Calculated properties

[DFT-r2SCAN] CuAu-I ordered InGaAs₂ (No. 115), Re-for-Ga substitution, In and Ga in alternate (001) planes (the real alloy is mostly random), charge 0, atom: Ga with 4 As at 2.48 to 2.51 Å, 4.1 Å from the defect: Bader charge of Ga (ground state) = 0.66 e, change in the Bader charge of Ga (from the perfect crystal) = -0.02 e
[DD-PBE0 on HSE06 geometries] rutile stannic oxide, Cr-for-Sn substitution, charge 0, spin 1, about D2h symmetry, nucleus: Cr with 6 O at 1.93 to 1.96 Å, part of the defect and with the most spin (remark: not checked against measurements): quadrupole coupling eQVzz/h of ⁵³Cr = 36.6 MHz
[DFT (LDA)] wurtzite AlN with Mg on 25% of the cation sites and Hf on 25% of the cation sites, with the dopants filling whole columns along c, stress-free, Al24Mg12Hf12N48 cell (remark: not checked against measurements): lattice constant a = 3.308 Å, lattice constant c = 4.882 Å
[r²SCAN+rVV10] polar Pca2₁ Hf₀.₅Zr₀.₅O₂ with cation-site fractions of 6.25% Al and 6.25% Ta, (001) film, 0% biaxial strain, Hf₁₄Zr₁₄Al₂Ta₂O₆₄ SQS cell, single domain, axis 1 = long axis, axis 3 ∥ P (fluorite reference): clamped-ion piezoelectric constant e33 = 0.60 C/m², internal-strain part of the piezoelectric constant e33 = -2.24 C/m², clamped-ion elastic constant C33 = 450 GPa
[r²SCAN+rVV10] α-cristobalite SiO₂(101) with single silanols (one OH per surface Si) at 4.9 per nm², reaction O-Ni(iPr-amd)* + H2S → O-Ni(SH)* + HiPr-amd (co-reactant's ligand exchange; following O-H* + Ni(iPr-amd)2 → O-Ni(iPr-amd)* + HiPr-amd; the grafted Ni is bonded to one O and one OH of the surface; iPr-amd = N,N'-diisopropylacetamidinato), 1.63 nm² simulation cell (remark: the reference surface isn't in its lowest form; the reference surface relaxed to a lower form): length of the new Ni-S bond in the product = 2.14 Å, length of the new H-O bond in the product = 0.96 Å
[LAK on r²SCAN geometries] amorphous Ga-Zn oxide (Ga:Zn = 1:1), Ga atom (bonded to 5 O; 3.98 Å from the defect) at an O vacancy (charge 0; the missing O was bonded to 1 Ga and 3 Zn; nearest metals Zn at 1.5 Å, Zn at 1.6 Å, Zn at 1.9 Å, Ga at 1.9 Å and Zn at 3.7 Å) (remark: such values missed their lab check; a learned potential made the glass): quadrupole coupling C_Q of ⁷¹Ga = 18.5 MHz
[rev-vdW-DF2] the reaction SiH2I2* → SiHI2* + H* on Si-terminated IrSi(011) (axes b < a < c) precovered with 8.9 Cl per nm², 1.57 nm² cell (remark: this method missed its lab check on clean surfaces' barriers; only an estimate, as no saddle converged): reverse activation barrier from the separately adsorbed products = 2.12 eV, energy of the transition state relative to the gas-phase reactant = 0.49 eV
[r²SCAN (VASP)] silicon carbide (SiC) (No. 186), substitutional O on the C site at the (5,3) triple Shockley stacking fault on the (0001) plane, 4H structure, Zhdanov indices listed towards the silicon face, 0 charge state, its cubic site in the unfaulted crystal taken as zero (remark: not checked against measurements; a lower structure may be missing): site energy (0.9 Å from the fault's middle towards the cation face, in cubic stacking) = -0.118 eV, site energy (1.6 Å from the fault's middle towards the anion face, in cubic stacking) = -0.296 eV, site energy (3.5 Å from the fault's middle towards the cation face, in hexagonal stacking) = 0.067 eV, site energy (4.1 Å from the fault's middle towards the anion face, in cubic stacking) = -0.403 eV, site energy (14.2 Å from the fault's middle towards the anion face, in hexagonal stacking) = 0.147 eV
[RPBE ΔSCF on r²SCAN+rVV10 geometries] pristine tungsten (110) substrate, C atom (bonded to 2 H and 2 C; C-C 1.52 Å) of intact adsorbed BuNH2, at a coverage of 0.88/nm² (remark: not checked against measurements): core-level C 1s binding-energy shift (relative to C bonded to 2 H and 2 C in gaseous BuNH2, 1.52 and 1.52 Å from its heavy neighbours, after adding the adsorbate-free surface's work function) = -0.78 eV
[PBEsol ΔSCF on r²SCAN+rVV10 geometries] bare monoclinic ZrO2(-111), surface O atom (bonded to 3 Zr, and to Si of the adsorbate; 0.4 Å below the adsorbate-free surface's top heavy atom) beside intact adsorbed Si(OEt)4, coverage 0.75 per nm² (remark: its lab check passed, but had no case like this): core-level O 1s binding energy (from the vacuum level of the adsorbate-free surface, calibrated to one measured line) = 536.07 eV, core-level O 1s binding-energy shift (relative to the substrate's own line) = 0.73 eV
[DFT-r2SCAN] Si dangling bond (three C back bonds) near the interface of SiO₂ with the polar faces of 4H-SiC, 0.8 Å into the 4H-SiC from interface 1, the Si face, (0001), of 4H-SiC against SiO2, total charge 0, reaction: Si-H + H′2 → Si-H′ + HH′ (remark: one path at one site in one model; an end point may not be fully relaxed; the same calculation in HSE06 missed its lab check): energy of the transition state relative to the neutral passivated site alone and H2 in the gas = 2.78 eV
[PBEsol on HSE06 geometries] bixbyite indium sesquioxide (No. 206), Mo-for-In substitution, charge +1, spin 1, on the In site with 6 O at a mean 2.19 Å, about C2 symmetry, nucleus: In with 6 O at 2.17 to 2.26 Å, 3.82 Å from the atom with the most spin, mean of 2 alike: quadrupole coupling eQVzz/h of ¹¹⁵In = 153 MHz, net spin on the atom (in its Voronoi cell) = 0.006 electrons